Computed values

| formula | space group | case | functional | remark | result |
|---|---|---|---|---|---|
| ordered Mg0.5Zn0.5Se | P-4m2 | La-on-Mg substitution, alloy with ordered site occupancies | DFT-HSE06 | this method missed its lab check | most positive thermodynamically stable charge state 1 e; lower end of the stable charge-state range 0.00 e |
| gas-phase reaction NbF5(AsH3) → NbF5 + AsH3 | - | - | ωB97M-V//PBE0-D3(BJ) | not checked against measurements | reaction Gibbs free energy at 298 K and 1 bar -5 kJ mol⁻¹; reaction Gibbs free energy at 500 K and 1 bar -34 kJ mol⁻¹; reaction Gibbs free energy at 700 K and 1 bar -62 kJ mol⁻¹ |
| NiSi | Pnma | I interstitial migration, in its stable configuration I displaces Si and occupies its site, along [010], where diffusion is fastest | r2SCAN + harmonic transition-state theory | not checked against measurements; the lowest interstitial has a host atom off its site, which may take a high barrier to reach; the small cell strains the interstitial, raising its energy; the small cell strains the saddle, raising its energy; one saddle of the network is mostly a move of host atoms, with an assumed prefactor; most of the impurity would be trapped at vacancies, so a measured diffusivity would be lower | log₁₀ D (D in m²/s) at 100 °C -36.8; log₁₀ D (D in m²/s) at 400 °C -23.4; log₁₀ D (D in m²/s) at 800 °C -17.3; apparent activation energy of the diffusion coefficient at 400 °C 2.22 eV; common logarithm of the diffusion frequency factor D₀ in m²/s at 400 °C -6.9 |
| ReOF4⁺ + F + 2e⁻ channel in electron ionization of gaseous ReOF5 | - | - | CCSD(T)//ωB97X-D3(BJ) | not checked against measurements; some of this molecule's thresholds have a large triples correction | thermodynamic threshold (T = 0 K) 13.30 eV |
| O interstitial near the interfaces of HfO2 on SiO2 on Si(110) | - | 1.1 Å into the amorphous HfO2 from interface 3, the second interface of SiO2 with HfO2, bonded to 3 Hf + 1 O at charge 0, bonded to 2 Hf at charge -2 | HISS | one site in one model; one charge is only metastable; its depth differs with its charge; the same calculation in HSE06 missed its lab check | ε(0/-2) − E_VBM, Si -0.44 eV; ε(-1/-2) − E_VBM, Si -0.55 eV |
| a Si vacancy near the interface of SiO2 on relaxed Si0.5Ge0.5(001) | - | 0.8 Å into the Si0.5Ge0.5 from interface 2, at a site bonded to 1 Ge + 2 O + 1 Si | DFT-HSE06 | one site in one model | spin-only total magnetic moment of the supercell, charge state +2 0.00 Bohr magnetons; closest O···Si approach across the vacancy at charge state +2 1.64 Å |
| initially unpassivated silicon (111), 2×2 adatom model with rest atoms, after adsorbing 1.3 chlorine atoms per nm² | - | removal of one surface atom as SiCl2(g), cell area 1.53 nm² | HSE06//r2SCAN+rVV10 | not checked against measurements; an upper bound | removal energy of the most easily removed site found, with surface species providing any ligands 3.94 eV |
| 4H-CSi | - | Si vacancy paired with a Mg-on-Si substitution, most favourable atomic arrangement for each defect charge | DD-r2SCAN | the spin is unsure; not checked against measurements | lowest eigenvalue of the elastic dipole tensor in charge state +1, with the Fermi level at the VBM (positive for lattice expansion) 2.3 eV; P2 (principal elastic dipole components ordered P1 ≤ P2 ≤ P3, positive = expansive), q = +1, EF = E_VBM 16.2 eV; P_max(q = +1, EF = E_VBM), largest eigenvalue of the elastic dipole tensor (positive = expansion) 21.3 eV |
| hydroxylated anatase TiO2(001) slab with 4.7 terminally bound OH per nm² of surface | - | Cl atom (bonded to Si) of intact adsorbed Si(nPr)Cl3, θ = 0.78 nm⁻² | HSE06 ΔSCF on r2SCAN+rVV10 geometries | not checked against measurements; the real surface's full reconstruction is left out | Cl 2p3/2 core-level shift with respect to Cl bonded to Si in free Si(nPr)Cl3 -1.26 eV |
| Hf monomer on bare TaC(100) | - | - | r2SCAN+rVV10 | this method missed its lab check on metal adatoms | adsorption energy relative to the free atom (negative = bound) -4.681 eV |
| GaN | - | Ga vacancy paired with a Mn-on-Ga substitution, charge 0, spin 5/2, about Cs symmetry, nucleus: Ga with 4 N at 1.93 to 1.95 Å, 3.21 Å from the atom with the most spin, mean of 2 alike | r2SCAN on HSE06 geometries | may be spin-contaminated; the isotropic part lacks core polarization; in a test radical the isotropic part was over 25% off the all-electron value | ⁶⁹Ga isotropic hyperfine coupling 12.8 MHz; ⁶⁹Ga anisotropic hyperfine parameter b (A∥ = a + 2b) 0.89 MHz |
| wurtzite ZnO with Cd on 8.33% of the cation sites | - | (0001) film at 0% biaxial strain, one quasi-random Zn44Cd4O48 cell, single domain | DFT-r2SCAN | not checked against measurements | piezoelectric constant e33 1.30 C/m2; piezoelectric constant e31 -0.64 C/m2; piezoelectric constant e15 -0.50 C/m2; e31,f -1.34 C/m2 |